1. (100)-oriented AuAsO3 surface (C2/m), slab thickness = 7.3 Å: DFT-PBEsol surface energy 0.6 J/m2
2. RbGaSbH (P3m1), (11-20) surface, 8.7 Å film: DFT-r2SCAN surface energy 0.4 J/m2
3. (110)-oriented NiCu3 surface (P4/mmm), slab thickness = 3.5 Å: r2SCAN+rVV10 surface energy 2.2 J/m2
4. (11-20)-oriented SrZnSi surface (P63/mmc), slab thickness = 6.4 Å: r2SCAN+D3(BJ) surface energy 1.3 J/m2
5. (001)-oriented BaAg4As2 surface (P42/mnm), slab thickness = 8.6 Å: HISS (remark: doubtful: it includes the strain energy of another functional's geometry) surface energy 0.6 J/m2
6. (001)-oriented BaIn2Ir4Sn4 surface (I-42m), slab thickness = 9.6 Å: MACE-MPA-0 (machine-learned potential) surface energy 0.8 J/m2
7. (11-20)-oriented Zr3Ta2AlC2 surface (P3m1), slab thickness = 6.3 Å: DFT-HSE06 (remark: doubtful: it includes the strain energy of another functional's geometry) surface energy 2.4 J/m2
8. (110)-oriented TaPd2Cu surface (P4/mmm), slab thickness = 10.0 Å: DFT (LDA) (remark: doubtful: it includes the strain energy of another functional's geometry) surface energy 2.3 J/m2
9. CaLa2ThN4 (I4/mmm), (100) surface, 7.7 Å film: DFT-r2SCAN surface energy 0.8 J/m2
10. (001)-oriented InGa2AlS6 surface (C2/c), slab thickness = 6.2 Å: SCAN+rVV10 (remark: doubtful: it includes the strain energy of another functional's geometry) surface energy 0.5 J/m2
11. (100)-oriented SrFeCoSi2 surface (I-4m2), slab thickness = 11.9 Å: DFT-PBEsol surface energy 1.8 J/m2
12. (100)-oriented ZrPd3 surface (I4/mmm), slab thickness = 4.0 Å: PET-OMat-S (machine-learned potential) surface energy 1.7 J/m2
13. (010)-oriented YIrSi surface (Pnma), slab thickness = 6.3 Å: r2SCAN+SOC (remark: doubtful: it includes the strain energy of another functional's geometry) surface energy 1.9 J/m2
14. (110)-oriented Na5BrI4 surface (I4/mmm), slab thickness = 12.7 Å: DFT-HSE06 surface energy 0.1 J/m2
15. (10-10)-oriented Ni2Zn2Ge surface (P-3m1), slab thickness = 3.4 Å: BEEF-vdW (remark: doubtful: it includes the strain energy of another functional's geometry) surface energy 1.4 J/m2
16. Zr3GaN (Cmcm), (110) surface, 6.4 Å film: DFT-r2SCAN surface energy 2.1 J/m2
17. (001)-oriented FeZn2 surface (I41/amd), slab thickness = 21.8 Å: DFT-PBEsol surface energy 2.0 J/m2
18. (110)-oriented CaIn2SnBi2 surface (Pmc21), slab thickness = 4.2 Å: DFT-HSE06 (remark: doubtful: it includes the strain energy of another functional's geometry) surface energy 0.4 J/m2
19. Mo3Cr (P4/mmm), (110) surface, 6.5 Å film: PET-OMat-S (machine-learned potential) surface energy 2.8 J/m2
20. (100)-oriented CeNi2Ge2 surface (I4/mmm), slab thickness = 4.1 Å: DFT-PBEsol surface energy 1.5 J/m2
21. Ba6Mg2In (Fmmm), (110) surface, 11.2 Å film: vdW-DF (remark: doubtful: it includes the strain energy of another functional's geometry) surface energy 0.6 J/m2
22. (0001)-oriented Li3As surface (P63/mmc), slab thickness = 3.9 Å: PET-MAD-S 1.6+D3(BJ) (machine-learned potential) surface energy 0.7 J/m2
23. (11-20)-oriented HfNiP surface (P63/mmc), slab thickness = 5.5 Å: PET-OMat-S (machine-learned potential) surface energy 2.0 J/m2
24. (110)-oriented FeB-type TiSi surface, slab thickness = 9.5 Å: PET-OMAD-S (machine-learned potential) surface energy 2.0 J/m2
25. (100)-oriented FeSb2O6 surface (P42/mnm), slab thickness = 9.4 Å: DFT-r2SCAN surface energy 1.3 J/m2
26. (11-20)-oriented Hf2CSb surface (P63/mmc), slab thickness = 5.1 Å: rev-vdW-DF2 (remark: doubtful: it includes the strain energy of another functional's geometry) surface energy 2.0 J/m2
27. (100)-oriented SrScAs surface (I4/mmm), slab thickness = 6.6 Å: r2SCAN+SOC (remark: doubtful: it includes the strain energy of another functional's geometry) surface energy 0.8 J/m2
28. (100)-oriented TlHBr2 surface (I4/mcm), slab thickness = 14.7 Å: DFT-PBEsol surface energy 0.1 J/m2
29. (100)-oriented ScTi2PtN surface (I4/mcm), slab thickness = 8.5 Å: HISS (remark: doubtful: it includes the strain energy of another functional's geometry) surface energy 2.2 J/m2
30. (10-10)-oriented Ca2Ag6Zn surface (P-3m1), slab thickness = 10.1 Å: PBEsol+D3 (remark: doubtful: it includes the strain energy of another functional's geometry) surface energy 1.3 J/m2
31. (100)-oriented YRhBi2 surface (P4/nmm), slab thickness = 9.0 Å: PET-MAD-S 1.6 (machine-learned potential) surface energy 0.7 J/m2
32. (010)-oriented MgZn6Ga2 surface (Immm), slab thickness = 14.9 Å: DFT-r2SCAN surface energy 0.9 J/m2